Computed values

Compound; Space group; Method; Result
Ca2SnO4; Pbam; DFT-r2SCAN; "density 4.79 g cm⁻³; energy above the lowest-energy combination of other phases -28 meV atom⁻¹; E_coh 5.40 eV per atom"
ScCrC2; Pmmn; DFT-r2SCAN; "density 4.87 g cm⁻³; energy above the lowest-energy combination of other phases 20 meV atom⁻¹; E_coh 6.05 eV per atom; total DOS at the Fermi energy 0.18 per eV per atom"
CaCd2Sb2; P-3m1; DFT-r2SCAN; "density 5.83 g cm⁻³; energy above the lowest-energy combination of other phases -61 meV atom⁻¹; E_coh 2.46 eV per atom"
NbS; P-6m2; DFT-r2SCAN; "density 6.64 g cm⁻³; energy above the lowest-energy combination of other phases 83 meV atom⁻¹; E_coh 5.76 eV per atom; total DOS at the Fermi energy 0.63 per eV per atom"
Mg3Ni3MnO8; R-3m; r2SCAN+U; "density 4.92 g cm⁻³; energy above the lowest-energy combination of other phases 7 meV atom⁻¹"
ZnAg2GeSe2S2; Pmn21, #31; DFT-r2SCAN; "density 5.16 g cm⁻³; energy above the lowest-energy combination of other phases 14 meV atom⁻¹; E_coh 3.18 eV per atom"
SnGaTi4; P-6m2, #187; r2SCAN+rVV10; "density 6.18 g cm⁻³; energy above the lowest-energy combination of other phases 38 meV atom⁻¹; E_coh 4.78 eV per atom; total DOS at the Fermi energy 0.62 per eV per atom"
Fe4Mn8Y; Cm, #8; DFT-r2SCAN; "density 6.72 g cm⁻³; energy above the lowest-energy combination of other phases 66 meV atom⁻¹; E_coh 3.71 eV per atom; total DOS at the Fermi energy 0.72 per eV per atom"
Pd5Ge; C2/m, #12; DFT-r2SCAN; "density 11.20 g cm⁻³; energy above the lowest-energy combination of other phases -14 meV atom⁻¹; E_coh 4.37 eV per atom; total DOS at the Fermi energy 0.48 per eV per atom"
Ag3SbS4; Pmn21, #31; DFT-r2SCAN; "density 4.92 g cm⁻³; energy above the lowest-energy combination of other phases 9 meV atom⁻¹; E_coh 3.05 eV per atom"
ReV3; Fm-3m, #225; DFT-r2SCAN; "density 10.46 g cm⁻³; energy above the lowest-energy combination of other phases 1 meV atom⁻¹; E_coh 5.70 eV per atom; total DOS at the Fermi energy 0.96 per eV per atom"
InAuAg2; I4/mmm, #139; DFT-r2SCAN; "density 11.92 g cm⁻³; energy above the lowest-energy combination of other phases 27 meV atom⁻¹; E_coh 3.00 eV per atom; total DOS at the Fermi energy 0.27 per eV per atom"